rVV10 run on VSe₂H (R3m), nanosheet, number of layers: 5 (remark: doubtful) finished: electron affinity = 4.63 eV
HLE17 run on ZrRhAs(110) slab (F-43m), slab thickness = 8.5 Å finished: electron affinity = 4.15 eV
HSE12s+SOC run on Ba6PtS5 (C2/m), (010) surface, 13.4 Å film finished: electron affinity = 1.91 eV
HISS run on Fr₂HgF₂Cl₂(100) slab (I4/mmm), slab thickness = 12.4 Å finished: electron affinity = 2.62 eV
r2SCAN run on BeZn4S3Te2 (R3m), (11-20) surface, 3.9 Å film finished: electron affinity = 2.73 eV
PBEsol run on InAlPAs(010) slab (Cm), slab thickness = 6.1 Å finished: electron affinity = 4.88 eV
vdW-DF2 run on YbOBr (P4/nmm), sheet, 1 layer (remark: 4f levels left out) finished: electron affinity = 3.45 eV
HSE06 run on LaRhAsF(101) slab (P4/nmm), slab thickness = 3.6 Å finished: electron affinity = 3.51 eV